Computed values

DFT-r2SCAN run on amorphous InGaZnO4 (cooled at 3 K/ps), Zn atom (bonded to 4 O; 3.99 Å from the defect) at an O vacancy (charge +2; the missing O was bonded to 2 In and 2 Ga; nearest metals Ga at 2.0 Å, Ga at 2.3 Å, In at 2.5 Å, In at 2.5 Å and Ga at 3.0 Å) (remark: such values missed their lab check; a learned potential made the glass) finished: ⁶⁷Zn NQCC (C_Q) = -15.0 MHz, asymmetry parameter of the nuclear quadrupole interaction = 0.27
ωB97M-V//ωB97X-D3(BJ) run on gas-phase dissociation tBu-amd⁻ → CH3CNC(CH3)3⁻ + NtBu, parent molecule: the neutral radical of the N,N'-di-tert-butylacetamidinato ligand (remark: not checked against measurements) finished: dissociation energy D_0 = 4.46 eV